Relaxed structures from a DFT study of these cases:
- a Ga dangling bond (backed by three N) with added H near the interface of Si3N4 on GaN(1-100)
- a Ga dangling bond (backed by three N) near the interface of Si3N4 on GaN(1-100)

They can include metastable forms and reference structures, such as a clean host or a free molecule. Learned potentials proposed many of the starting structures, and made any amorphous part.

A periodic cell (Ga80H19N150Si50, net moment 1 μB), relaxed in r2SCAN:
299
Lattice="12.7344 0 0 0 10.3688 0 -0.7444 -0.0573 24.4299" pbc="T T T"
Ga 4.678 2.42 0.441
Ga 7.78 2.587 0.446
Ga 10.933 2.441 0.518
N 4.55 4.464 0.523
N 1.414 9.604 0.608
Ga 1.457 2.528 0.656
N 10.818 4.457 0.748
N 1.282 4.574 0.693
N 7.684 4.603 0.698
N 10.83 9.688 0.685
Ga 1.263 7.686 0.901
Ga 4.544 7.748 0.925
Ga 10.817 7.726 0.925
N 4.73 9.687 0.852
Ga 7.7 7.711 0.967
N 7.759 9.648 0.982
N 9.332 1.948 1.536
N 12.533 1.92 1.547
Ga 12.528 10.336 1.507
N 3.089 1.928 1.592
N 6.246 1.986 1.573
Ga 2.945 5.13 1.566
Ga 3.023 10.339 1.627
Ga 9.347 0.011 1.735
Ga 6.094 5.119 1.681
Ga 9.269 5.132 1.74
Ga 12.431 5.14 1.689
N 2.903 7.082 1.742
Ga 6.211 0.052 1.797
N 6.086 7.056 1.844
N 12.399 7.098 1.834
N 9.269 7.072 1.879
Ga 12.508 2.542 3.424
Ga 3.018 2.557 3.435
Ga 6.179 2.563 3.448
Ga 9.332 2.552 3.438
N 2.965 4.511 3.434
N 12.514 9.719 3.413
N 6.124 4.503 3.506
N 9.298 4.492 3.548
N 12.482 4.492 3.509
Ga 2.923 7.737 3.549
N 2.967 9.695 3.466
Ga 6.119 7.745 3.62
Ga 9.296 7.75 3.648
Ga 12.448 7.764 3.594
N 6.155 9.704 3.593
N 9.345 9.71 3.553
Ga 1.364 -0.005 4.353
N 1.392 1.937 4.355
N 4.586 1.919 4.404
N 7.755 1.928 4.41
N 10.93 1.926 4.389
Ga 1.363 5.132 4.39
Ga 4.532 5.139 4.413
N 1.335 7.095 4.447
Ga 4.538 10.342 4.435
Ga 10.952 10.348 4.42
Ga 7.712 5.146 4.462
Ga 10.902 5.141 4.458
N 4.491 7.096 4.514
N 7.696 7.098 4.535
N 10.89 7.096 4.533
Ga 7.755 10.35 4.472
Ga 1.374 2.545 6.222
N 1.383 4.503 6.244
Ga 1.275 7.815 6.201
N 1.365 9.734 6.216
Ga 4.587 2.541 6.251
Ga 7.752 2.561 6.267
Ga 10.928 2.555 6.253
N 4.585 4.499 6.253
N 7.727 4.51 6.294
N 10.913 4.505 6.295
Ga 7.717 7.746 6.346
Ga 10.888 7.74 6.343
Ga 4.587 7.764 6.297
N 4.524 9.69 6.283
N 7.744 9.696 6.289
N 10.946 9.696 6.263
Ga 2.938 -0.008 7.182
Ga 6.15 -0.017 7.176
N -0.202 1.926 7.188
N 2.974 1.942 7.185
N 6.16 1.932 7.215
N 9.345 1.922 7.197
Ga 3.003 5.004 7.176
Ga -0.217 5.13 7.189
Ga 6.153 5.145 7.23
Ga 9.315 5.138 7.23
N -0.219 7.099 7.213
Ga -0.212 10.348 7.192
Ga 9.349 10.339 7.176
N 2.82 7.059 7.29
N 6.101 7.104 7.262
N 9.296 7.091 7.253
H 1.998 6.72 7.816
Ga 2.988 2.573 9.048
N -0.199 4.497 9.032
Ga -0.242 7.741 9.046
N -0.176 9.69 9.026
N 6.157 9.725 8.985
N 9.349 9.681 8.988
N 2.969 9.751 9.025
Ga -0.19 2.544 9.05
Ga 6.174 2.594 9.072
Ga 9.35 2.554 9.053
N 2.997 4.529 9.052
N 6.154 4.537 9.067
N 9.301 4.501 9.069
Ga 9.293 7.729 9.083
Ga 6.153 7.776 9.094
Ga 3.011 7.845 9.176
Ga 7.766 -0.012 9.881
Ga 4.59 0.059 9.888
N 1.374 7.105 9.941
N 10.903 7.051 9.939
Ga 10.937 10.296 9.914
N 1.419 1.919 9.999
N 7.768 1.948 10.005
N 10.954 1.88 9.972
N 4.566 2.005 10.021
Ga 1.387 5.13 9.97
Ga 10.918 5.097 9.951
Ga 4.589 5.171 10.026
N 4.564 7.13 10.012
N 7.706 7.107 10.048
Ga 1.386 10.342 10.009
Ga 7.721 5.156 10.052
N 7.763 9.689 11.647
N 10.953 9.589 11.693
N 4.622 9.786 11.652
Ga 1.466 2.531 11.845
Ga 10.981 2.461 11.83
N 10.909 4.403 11.755
N 1.415 4.477 11.789
Ga 10.836 7.648 11.764
Ga 1.294 7.74 11.763
Ga 4.507 7.83 11.819
Ga 7.809 2.602 11.867
Ga 4.572 2.683 11.888
N 4.617 4.629 11.893
N 7.666 4.553 11.912
Ga 7.661 7.766 11.907
N 1.436 9.696 11.862
Ga 6.234 0.059 12.556
N -0.299 6.965 12.636
Ga 9.366 10.15 12.627
N 6.182 1.98 12.661
Ga -0.231 4.965 12.712
N 2.86 7.111 12.71
Ga 3.143 -0.025 12.776
N 9.392 1.737 12.796
N -0.089 1.854 12.756
Ga 9.342 4.964 12.792
Ga 2.95 5.177 12.773
N 9.28 6.946 12.774
Ga -0.227 10.251 12.759
N 3.04 1.935 12.987
N 6.017 7.379 12.956
Ga 6.135 5.306 13.055
H 6.176 2.157 13.668
H 11.967 9.895 14.146
Si 2.676 7.993 14.236
N 3.85 9.175 14.151
N 8.968 9.207 14.214
Si -0.293 7.426 14.304
N 9.304 3.888 14.374
N -0.306 4.045 14.35
N 3.169 4.356 14.423
Si 5.463 8.569 14.376
N 6.375 9.987 14.385
Si 9.588 2.198 14.515
Si -0.099 2.385 14.464
Si 9.286 7.551 14.452
N 1.062 8.457 14.617
Si 2.916 2.668 14.655
N 6.028 5.004 15.002
N 10.89 7.524 14.973
N 11.174 1.783 15.134
Si 7.883 10.052 15.194
N 1.406 2.15 15.399
N 0.297 6.287 15.416
Si 4.482 4.428 15.529
N 8.432 6.331 15.5
H 11.178 0.867 15.568
N 8.587 1.239 15.633
N 2.883 7.151 15.691
N 4.28 2.656 15.805
Si -0.354 4.826 15.85
N 5.58 7.582 15.766
Si 9.185 4.69 15.858
Si 6.771 6.316 16.044
H 10.946 7.301 15.96
Si 1.28 7.443 16.095
H 7.33 3.524 16.448
N 10.784 4.855 16.513
N 7.696 9.052 16.553
Si 4.197 7.118 16.697
H 6.718 8.817 16.7
N 2.232 0.109 16.89
N 8.252 3.57 16.884
N 4.265 5.375 16.99
Si 1.62 1.756 17.141
H 1.594 4.866 17.113
N 0.651 4.508 17.233
Si 8.651 1.894 17.301
Si 4.428 2.239 17.469
N 0.796 8.019 17.568
H 9.911 9.774 17.582
Si 1.04 9.721 17.845
N 6.616 6.258 17.903
N 12.046 9.951 17.933
N 4.788 0.596 18.022
Si 8.538 9.473 17.955
N 2.853 2.518 18.139
Si 10.865 5.348 18.122
N 3.844 8.099 18.083
Si 3.432 9.843 18.099
N 5.626 3.289 18.233
N 7.743 0.673 18.31
N 0.236 2.005 18.268
N 10.104 2.124 18.275
Si 5.374 5.091 18.252
N 10.902 7.043 18.294
Si 12.081 8.215 18.464
Si 11.502 1.05 18.702
Si 0.373 3.707 18.724
H 2.323 6.202 18.859
Si 6.212 0.275 19.026
N 9.334 5.137 18.971
N 8.463 8.083 18.968
N 11.58 4.231 19.241
N 2.087 9.851 19.234
Si 6.862 7.51 19.278
Si 9.966 3.527 19.41
Si 9.538 6.844 19.387
Si 3.415 6.999 19.413
N 6.044 9.005 19.409
N 4.753 5.848 19.706
Si 5.801 2.772 19.902
Si 2.763 2.885 19.86
N 1.573 4.17 19.912
H 7.514 4.354 19.886
N -0.15 8.361 20.074
H 5.326 8.931 20.127
N 11.037 0.448 20.352
N 6.017 1.175 20.504
N 4.318 3.264 20.5
Si 1.48 8.931 20.514
N 6.964 3.841 20.579
N 2.82 7.836 20.812
N 9.453 2.835 20.929
N 2.117 1.814 21.005
H 12.067 3.36 20.959
N 9.98 6.886 21.005
N 6.88 7.213 21.002
Si 4.772 4.797 21.111
H 10.69 6.178 21.214
Si 11.865 9.499 21.162
H 7.024 6.255 21.285
H 2.781 1.154 21.389
Si 10.617 1.704 21.546
N -0.637 2.525 21.532
Si 1.74 4.98 21.462
N 0.687 9.783 21.8
Si 8.024 3.234 21.873
N 3.341 5.204 21.876
Si 0.951 2.319 22.147
Si 5.884 1.008 22.291
N 1.15 6.392 22.351
Si 9.777 7.825 22.382
Si 6.928 8.261 22.439
H 11.547 3.895 22.473
Si 2.611 7.453 22.502
N 10.974 9.054 22.531
N 8.505 9.029 22.633
N 1.198 3.919 22.657
N 5.573 4.845 22.683
N 5.733 9.582 22.662
N 7.115 2.101 22.898
N 8.438 4.605 22.852
N 11.437 4.843 22.855
N 2.678 9.182 23.106
N 10.134 1.318 23.184
N 4.423 1.254 23.293
Si 0.315 5.198 23.422
Si 4.065 5.288 23.427
Si 9.823 10.019 23.378
Si 1.203 10.078 23.377
Si 6.983 5.331 23.523
Si 4.178 9.92 23.525
N 1.01 1.387 23.558
Si 9.94 5.156 23.577
N 9.879 6.819 23.729
N 3.737 6.922 23.675
N 6.881 7.029 23.65
H 0.001 6.8 24.083
H 6.955 9.852 24.427

A periodic cell (Ga80H19N150Si50, charge -1), relaxed in r2SCAN:
299
Lattice="12.7344 0 0 0 10.3688 0 -0.7444 -0.0573 24.4299" pbc="T T T"
Ga 4.681 2.422 0.451
Ga 10.94 2.445 0.534
Ga 7.785 2.591 0.454
N 4.553 4.467 0.522
N 1.418 9.606 0.611
Ga 1.461 2.529 0.663
N 1.281 4.574 0.693
N 7.692 4.606 0.694
N 10.839 9.692 0.688
N 10.824 4.461 0.754
Ga 1.272 7.688 0.914
Ga 4.551 7.748 0.932
Ga 10.831 7.727 0.931
N 4.734 9.689 0.853
Ga 7.71 7.716 0.964
N 7.769 9.654 0.976
N 9.337 1.952 1.541
Ga 12.536 10.337 1.524
N 3.091 1.927 1.591
N 12.539 1.922 1.558
N 6.252 1.986 1.57
Ga 2.942 5.132 1.574
Ga 3.028 10.337 1.641
Ga 9.353 0.015 1.739
Ga 6.105 5.126 1.682
Ga 12.44 5.143 1.707
N 2.909 7.084 1.746
Ga 6.219 0.051 1.798
Ga 9.272 5.137 1.752
N 6.101 7.062 1.833
N 12.409 7.103 1.844
N 9.28 7.076 1.872
Ga 12.521 2.547 3.445
Ga 3.022 2.558 3.444
N 2.957 4.508 3.419
N 12.522 9.721 3.417
Ga 6.178 2.569 3.453
Ga 9.335 2.562 3.454
N 6.133 4.505 3.49
N 12.489 4.495 3.521
N 2.969 9.69 3.466
N 9.355 9.717 3.548
N 9.299 4.499 3.556
Ga 2.934 7.726 3.573
Ga 6.127 7.741 3.625
Ga 9.309 7.752 3.644
Ga 12.474 7.761 3.619
N 6.171 9.704 3.582
N 1.399 1.938 4.368
N 4.591 1.902 4.382
N 7.757 1.939 4.41
N 10.934 1.928 4.393
Ga 1.378 5.136 4.429
Ga 4.53 5.135 4.407
Ga 4.551 10.332 4.435
Ga 10.96 10.349 4.426
Ga 1.373 10.355 4.38
Ga 7.762 -0.007 4.471
Ga 10.906 5.144 4.472
Ga 7.701 5.15 4.488
N 1.343 7.097 4.469
N 4.52 7.096 4.49
N 7.718 7.103 4.516
N 10.899 7.102 4.529
Ga 4.571 2.535 6.243
Ga 1.4 2.579 6.246
N 4.546 4.444 6.177
N 1.359 9.711 6.215
Ga 7.732 2.586 6.28
Ga 10.932 2.562 6.264
N 1.41 4.525 6.274
N 7.684 4.527 6.314
N 10.908 4.508 6.3
Ga 4.539 7.745 6.328
Ga 10.904 7.738 6.347
Ga 1.341 7.752 6.291
Ga 7.743 7.762 6.329
N 4.542 9.704 6.261
N 7.766 9.715 6.275
N 10.95 9.7 6.261
N -0.198 1.923 7.186
N 2.971 1.908 7.18
N 6.154 1.915 7.206
N 9.341 1.929 7.194
Ga -0.198 5.13 7.195
Ga 9.288 5.136 7.226
N 9.313 7.091 7.243
N 12.5 7.087 7.215
N 2.905 7.157 7.194
N 6.171 7.169 7.214
Ga -0.197 10.34 7.186
Ga 2.943 10.33 7.172
Ga 6.151 10.337 7.161
Ga 9.354 10.346 7.173
Ga 3.076 5.183 7.269
Ga 6.02 5.191 7.285
H 4.549 5.802 8.118
Ga -0.194 2.531 9.05
Ga 2.965 2.545 9.035
N -0.228 4.479 9.034
Ga -0.242 7.715 9.038
Ga 2.957 7.747 9.036
N -0.187 9.671 9.02
N 2.953 9.706 9.011
N 6.153 9.72 8.978
N 9.345 9.67 8.979
Ga 9.344 2.549 9.052
Ga 6.174 2.556 9.069
N 2.906 4.453 9.096
N 6.215 4.46 9.106
N 9.303 4.494 9.068
Ga 9.28 7.715 9.073
Ga 6.121 7.76 9.064
Ga 4.564 0.017 9.871
Ga 10.908 5.09 9.947
Ga 4.57 5.191 9.892
N 10.889 7.043 9.94
N 1.349 7.079 9.944
Ga 7.759 10.334 9.874
Ga 10.933 10.282 9.905
N 1.399 1.879 10.001
N 7.777 1.916 10.007
N 10.946 1.866 9.971
N 4.552 1.968 10.002
Ga 1.355 5.111 9.972
N 7.69 7.095 10.037
N 4.529 7.162 10.018
Ga 1.39 10.306 9.993
Ga 7.722 5.136 10.054
N 7.755 9.676 11.646
Ga 1.298 7.724 11.743
N 10.945 9.582 11.689
N 4.613 9.787 11.653
Ga 1.454 2.52 11.831
Ga 10.973 2.453 11.823
Ga 4.568 2.69 11.841
N 10.899 4.396 11.758
N 1.392 4.463 11.803
N 4.609 4.633 11.845
Ga 10.831 7.64 11.757
Ga 4.485 7.828 11.794
Ga 7.8 2.594 11.855
N 7.67 4.544 11.923
Ga 7.643 7.752 11.889
N 1.429 9.682 11.86
Ga 6.223 0.057 12.542
N 6.169 1.977 12.642
N -0.306 6.96 12.636
Ga 9.356 10.142 12.619
Ga -0.24 4.959 12.715
Ga 2.955 5.165 12.739
N 2.849 7.102 12.713
Ga -0.231 10.241 12.747
Ga 3.137 -0.028 12.766
N 9.384 1.731 12.796
N -0.099 1.845 12.756
Ga 9.335 4.958 12.794
N 9.27 6.944 12.771
N 6.001 7.374 12.948
N 3.034 1.933 12.975
Ga 6.108 5.294 13.019
H 6.156 2.163 13.647
H 11.96 9.884 14.134
Si 2.667 7.987 14.228
N 3.839 9.173 14.154
N 8.97 9.208 14.218
Si -0.299 7.422 14.299
N 9.305 3.882 14.38
N -0.32 4.038 14.357
N 3.168 4.354 14.407
Si 9.279 7.549 14.443
Si 5.454 8.56 14.356
N 6.369 9.98 14.374
Si 9.584 2.192 14.511
Si -0.108 2.378 14.459
Si 2.913 2.667 14.636
N 1.053 8.454 14.622
N 6.02 5.001 14.987
N 10.882 7.514 14.969
N 11.168 1.774 15.136
Si 7.873 10.049 15.186
N 1.403 2.15 15.394
N 0.287 6.285 15.421
H 11.171 0.846 15.545
Si 4.475 4.427 15.515
N 8.427 6.329 15.499
N 8.578 1.238 15.632
N 2.875 7.149 15.691
N 4.272 2.655 15.8
N 5.575 7.581 15.758
Si 9.18 4.688 15.858
Si -0.361 4.823 15.85
Si 6.761 6.309 16.025
H 10.936 7.289 15.955
Si 1.273 7.443 16.092
H 7.325 3.525 16.457
N 10.777 4.855 16.52
N 7.685 9.056 16.55
Si 4.193 7.118 16.689
H 6.711 8.801 16.686
N 2.229 0.11 16.891
N 8.248 3.57 16.89
N 4.262 5.373 16.984
Si 1.618 1.759 17.133
H 1.588 4.867 17.11
N 0.646 4.508 17.235
Si 8.647 1.893 17.297
Si 4.424 2.242 17.462
N 0.794 8.019 17.57
H 9.905 9.774 17.577
Si 1.039 9.721 17.846
N 6.611 6.259 17.898
Si 8.531 9.473 17.948
N 12.045 9.951 17.936
N 4.785 0.599 18.021
N 2.849 2.519 18.138
Si 10.862 5.348 18.125
N 3.843 8.1 18.08
Si 3.43 9.843 18.096
N 5.622 3.29 18.231
Si 5.37 5.092 18.246
N 7.741 0.674 18.311
N 0.235 2.006 18.268
N 10.101 2.122 18.276
N 10.902 7.043 18.301
Si 12.081 8.215 18.466
Si 11.5 1.052 18.702
Si 0.371 3.707 18.724
H 2.321 6.204 18.86
Si 6.209 0.277 19.024
N 9.332 5.138 18.978
N 8.461 8.083 18.963
N 11.578 4.23 19.243
N 2.087 9.851 19.234
Si 6.859 7.509 19.271
Si 9.963 3.525 19.41
Si 9.536 6.847 19.39
Si 3.415 7.001 19.41
N 6.042 9.007 19.406
N 4.751 5.848 19.704
Si 5.8 2.773 19.899
Si 2.761 2.887 19.859
N 1.571 4.172 19.913
H 7.513 4.357 19.887
N -0.149 8.364 20.076
H 5.331 8.933 20.129
N 11.039 0.45 20.355
N 6.014 1.176 20.504
N 4.317 3.265 20.499
Si 1.482 8.933 20.516
N 6.965 3.84 20.579
N 2.821 7.837 20.812
N 9.453 2.833 20.93
N 2.117 1.817 21.008
H 12.066 3.366 20.962
N 9.977 6.892 21.008
N 6.879 7.218 20.997
Si 4.771 4.799 21.111
H 10.683 6.18 21.217
Si 11.868 9.502 21.165
H 7.013 6.26 21.284
H 2.784 1.162 21.395
Si 10.619 1.706 21.55
N -0.636 2.528 21.531
Si 1.741 4.982 21.464
N 0.689 9.784 21.803
Si 8.025 3.236 21.875
N 3.342 5.202 21.879
Si 0.951 2.323 22.15
Si 5.884 1.011 22.293
N 1.152 6.396 22.353
Si 9.779 7.828 22.387
Si 6.932 8.265 22.437
H 11.549 3.899 22.474
Si 2.613 7.458 22.504
N 10.977 9.058 22.534
N 8.509 9.034 22.634
N 1.197 3.922 22.658
N 5.576 4.85 22.681
N 5.734 9.585 22.661
N 7.117 2.104 22.9
N 8.443 4.608 22.85
N 11.438 4.847 22.854
N 2.68 9.187 23.105
N 10.139 1.322 23.19
N 4.423 1.257 23.294
Si 0.316 5.202 23.428
Si 4.067 5.291 23.43
Si 9.83 10.023 23.385
Si 1.204 10.081 23.383
Si 6.988 5.334 23.522
Si 4.179 9.923 23.53
N 1.007 1.39 23.559
Si 9.944 5.158 23.583
N 6.89 7.032 23.645
N 9.887 6.822 23.732
N 3.741 6.926 23.675
H 0.007 6.797 24.094
H 6.969 9.859 24.422

A periodic cell (Ga80H19N150Si50, net moment 1 μB), relaxed in r2SCAN:
299
Lattice="12.7344 0 0 0 10.3688 0 -0.7444 -0.0573 24.4299" pbc="T T T"
Ga 4.685 2.423 0.438
Ga 7.782 2.591 0.441
Ga 10.939 2.442 0.514
N 4.556 4.467 0.524
N 1.422 9.604 0.607
Ga 1.466 2.53 0.653
N 10.825 4.458 0.75
N 1.288 4.575 0.695
N 7.689 4.606 0.697
N 10.84 9.689 0.685
N 4.738 9.689 0.849
Ga 1.271 7.687 0.906
Ga 4.553 7.75 0.927
Ga 10.833 7.727 0.93
Ga 7.709 7.715 0.96
N 7.766 9.652 0.973
N 9.335 1.95 1.527
N 12.54 1.921 1.544
Ga 12.538 10.335 1.504
N 3.099 1.93 1.585
N 6.252 1.99 1.571
Ga 2.951 5.134 1.569
Ga 3.033 10.338 1.627
Ga 9.351 0.013 1.727
Ga 6.1 5.125 1.684
Ga 9.274 5.137 1.736
Ga 12.439 5.143 1.69
N 2.909 7.084 1.745
Ga 6.219 0.056 1.792
N 6.101 7.061 1.836
N 9.279 7.074 1.874
N 12.411 7.099 1.85
Ga 12.52 2.546 3.415
Ga 3.036 2.564 3.423
Ga 6.181 2.57 3.447
Ga 9.325 2.561 3.419
N 2.97 4.517 3.437
N 12.525 9.714 3.411
N 6.127 4.508 3.509
N 9.305 4.499 3.547
N 12.49 4.496 3.516
N 2.982 9.693 3.463
N 9.349 9.709 3.544
Ga 2.943 7.732 3.557
Ga 9.301 7.75 3.639
Ga 6.127 7.752 3.616
Ga 12.476 7.761 3.617
N 6.167 9.713 3.584
N 1.406 1.923 4.328
Ga 1.38 10.347 4.348
N 4.591 1.932 4.408
N 7.761 1.934 4.409
N 10.928 1.919 4.354
Ga 1.371 5.144 4.394
Ga 4.535 5.155 4.428
Ga 4.553 10.349 4.438
Ga 10.958 10.347 4.392
Ga 10.909 5.148 4.455
Ga 7.712 5.154 4.461
N 1.353 7.103 4.488
N 4.522 7.106 4.493
N 7.708 7.103 4.528
N 10.899 7.104 4.542
Ga 7.761 10.355 4.468
Ga 1.468 2.481 6.181
Ga 10.852 2.477 6.205
N 1.421 4.46 6.232
N 1.383 9.764 6.221
Ga 4.588 2.577 6.257
Ga 7.733 2.573 6.265
N 4.552 4.526 6.273
N 7.723 4.519 6.295
N 10.875 4.454 6.277
Ga 7.71 7.747 6.341
Ga 1.419 7.819 6.271
Ga 4.548 7.75 6.315
Ga 10.846 7.82 6.315
N 4.549 9.703 6.267
N 7.747 9.699 6.283
N 10.941 9.763 6.257
Ga -0.195 0 7.19
Ga 6.147 -0.013 7.168
N 3.003 1.926 7.199
N 6.157 1.941 7.214
N 9.315 1.917 7.21
N -0.197 2.013 7.187
Ga -0.208 4.438 7.196
Ga 9.306 5.147 7.233
Ga 2.971 5.16 7.211
Ga 6.136 5.161 7.227
H 12.504 6.362 7.184
N 2.944 7.115 7.221
N 9.309 7.102 7.247
N 12.506 7.373 7.221
Ga 2.975 10.349 7.189
Ga 9.327 10.341 7.186
N 6.124 7.112 7.251
Ga 2.993 2.59 9.043
N -0.182 9.742 9.04
N 2.963 9.708 9.017
N 6.151 9.725 8.979
N 9.34 9.677 8.991
Ga -0.189 2.458 9.148
Ga 6.163 2.594 9.072
Ga 9.335 2.559 9.061
N -0.21 4.435 9.084
N 2.982 4.538 9.055
N 6.145 4.536 9.066
N 9.294 4.506 9.068
Ga 9.279 7.726 9.084
Ga -0.246 7.796 9.11
Ga 2.954 7.756 9.05
Ga 6.131 7.771 9.08
Ga 4.571 0.036 9.878
Ga 7.75 -0.015 9.882
N 1.344 7.098 9.948
N 10.895 7.052 9.942
Ga 10.914 10.291 9.932
N 1.446 1.9 10.021
N 7.758 1.947 10.008
N 10.922 1.868 9.999
N 4.558 1.995 10.017
Ga 1.386 5.138 9.971
Ga 10.902 5.099 9.959
Ga 4.58 5.178 10.024
N 4.532 7.128 9.987
N 7.693 7.107 10.045
Ga 1.418 10.322 10.017
Ga 7.704 5.157 10.053
N 7.758 9.687 11.649
N 4.615 9.783 11.65
N 10.945 9.58 11.703
N 10.899 4.404 11.761
N 1.407 4.475 11.792
Ga 10.826 7.641 11.776
Ga 1.297 7.733 11.764
Ga 4.489 7.825 11.787
Ga 1.47 2.53 11.862
Ga 10.966 2.462 11.855
Ga 7.798 2.6 11.871
Ga 4.567 2.677 11.881
N 4.61 4.624 11.891
N 7.658 4.551 11.913
Ga 7.648 7.763 11.904
N 1.433 9.689 11.87
Ga 6.225 0.054 12.553
N -0.305 6.962 12.639
Ga 9.357 10.146 12.634
N 6.173 1.975 12.661
Ga -0.236 4.964 12.717
N 2.857 7.106 12.71
Ga 3.141 -0.03 12.779
N 9.38 1.734 12.806
N -0.095 1.851 12.76
Ga 9.329 4.963 12.798
Ga 2.946 5.173 12.774
N 9.268 6.944 12.777
Ga -0.229 10.246 12.763
N 6 7.376 12.943
N 3.038 1.931 12.993
Ga 6.122 5.306 13.052
H 6.164 2.152 13.668
Si 2.672 7.989 14.235
N 3.842 9.175 14.155
N 8.963 9.205 14.222
H 11.963 9.896 14.15
Si -0.297 7.423 14.306
N 9.298 3.886 14.379
N -0.313 4.041 14.354
N 3.165 4.353 14.425
Si 5.455 8.563 14.366
N 6.368 9.981 14.38
Si 9.579 2.195 14.523
Si -0.105 2.381 14.469
Si 9.279 7.549 14.456
N 1.057 8.454 14.618
Si 2.914 2.665 14.658
N 6.024 5.002 14.999
N 10.884 7.52 14.972
N 11.166 1.78 15.138
Si 7.872 10.049 15.196
N 1.402 2.149 15.402
N 0.292 6.284 15.418
Si 4.479 4.426 15.528
N 8.428 6.33 15.503
H 11.17 0.863 15.569
N 8.577 1.237 15.637
N 2.878 7.146 15.69
N 4.278 2.654 15.806
N 5.575 7.578 15.759
Si 9.181 4.689 15.863
Si -0.357 4.824 15.853
Si 6.766 6.315 16.041
H 10.941 7.3 15.961
Si 1.277 7.44 16.095
H 7.328 3.522 16.455
N 10.781 4.854 16.517
N 7.683 9.052 16.557
Si 4.195 7.116 16.694
H 6.706 8.818 16.704
N 2.231 0.108 16.891
N 8.25 3.568 16.889
N 4.263 5.373 16.99
Si 1.62 1.755 17.144
H 1.592 4.865 17.112
N 0.65 4.507 17.235
Si 8.648 1.892 17.305
Si 4.428 2.239 17.47
N 0.795 8.018 17.568
H 9.906 9.77 17.574
Si 1.04 9.719 17.845
N 6.614 6.258 17.9
N 12.046 9.95 17.933
N 4.788 0.596 18.022
Si 8.534 9.471 17.954
N 2.853 2.518 18.14
Si 10.865 5.348 18.124
N 3.844 8.099 18.08
Si 3.432 9.842 18.098
N 5.626 3.289 18.233
N 7.744 0.672 18.314
N 0.237 2.005 18.271
N 10.104 2.123 18.276
Si 5.373 5.09 18.251
N 10.902 7.043 18.297
Si 12.081 8.215 18.465
Si 11.502 1.05 18.703
Si 0.373 3.707 18.726
H 2.325 6.201 18.858
Si 6.211 0.274 19.028
N 9.334 5.137 18.974
N 8.463 8.082 18.967
N 11.58 4.231 19.242
N 2.088 9.85 19.233
Si 6.862 7.509 19.276
Si 9.966 3.526 19.41
Si 9.538 6.844 19.39
Si 3.416 6.999 19.411
N 6.043 9.004 19.41
N 4.755 5.849 19.705
Si 5.803 2.773 19.902
Si 2.765 2.886 19.861
N 1.574 4.171 19.914
H 7.516 4.355 19.884
N -0.148 8.361 20.074
H 5.327 8.93 20.129
N 11.04 0.448 20.354
N 6.017 1.176 20.504
N 4.32 3.265 20.501
Si 1.483 8.93 20.514
N 6.967 3.842 20.578
N 2.822 7.835 20.811
N 9.456 2.834 20.929
N 2.119 1.814 21.004
H 12.068 3.362 20.959
N 9.981 6.886 21.007
N 6.883 7.213 21
Si 4.774 4.799 21.111
H 10.693 6.179 21.213
Si 11.869 9.5 21.163
H 7.027 6.255 21.284
H 2.781 1.152 21.386
Si 10.62 1.704 21.546
N -0.634 2.527 21.532
Si 1.744 4.981 21.463
N 0.691 9.783 21.799
Si 8.028 3.235 21.872
N 3.344 5.207 21.878
Si 0.954 2.32 22.146
Si 5.888 1.009 22.289
N 1.154 6.393 22.354
Si 9.783 7.824 22.385
Si 6.934 8.262 22.435
H 11.553 3.894 22.475
Si 2.616 7.454 22.502
N 10.98 9.054 22.533
N 8.511 9.03 22.632
N 1.202 3.919 22.658
N 5.577 4.846 22.683
N 5.738 9.583 22.659
N 7.119 2.103 22.896
N 8.443 4.606 22.853
N 11.443 4.842 22.855
N 2.683 9.184 23.103
N 10.139 1.318 23.185
N 4.429 1.255 23.292
Si 0.32 5.199 23.424
Si 4.07 5.291 23.429
Si 9.829 10.019 23.378
Si 1.209 10.078 23.376
Si 6.988 5.333 23.522
Si 4.183 9.921 23.524
N 1.013 1.387 23.557
Si 9.946 5.157 23.578
N 6.891 7.03 23.645
N 9.89 6.82 23.733
N 3.742 6.925 23.675
H 0.002 6.801 24.09
H 6.962 9.855 24.418
